Simulation summary

C out-diffusion at the stepped Ru(10-15) surface, 1.0 C nm⁻², initial state: lowest-energy site 2.15–4.3 Å deep, final state: lowest-energy site ≤ 2.15 Å deep / rev-vdW-DF2 (remark: this method missed its lab check) / overall activation energy (no ZPE): 1.59 eV / ZPE correction to the activation energy: -0.01 eV / attempt frequency at 300 °C: 7.6e+12 s⁻¹